First-principles data

- non-crystalline InGaZnO4, O atom (bonded to 2 In and 2 Ga; 3.54 Å from the defect) at interstitial H (charge -1; as a hydroxyl; nearest metals Ga at 2.5 Å, Ga at 2.7 Å, In at 2.7 Å, Zn at 2.7 Å and Ga at 2.8 Å): r2SCAN (remark: not checked against measurements; a learned potential made the glass; it may ionize in a larger cell; metals trap two of the electrons, and in HSE06 such forms are almost never as stable as charge +1; includes a lasting rearrangement of the glass; without the cell's charged background, about 0.2 eV higher per unit of positive charge; with the core hole its sign may differ) initial-state O 1s core-level binding energy shift relative to the O average in the defect-free film 0.51 eV, initial-state O 1s core-level shift (CLS) from the same atom's binding energy in the pristine structure 0.00 eV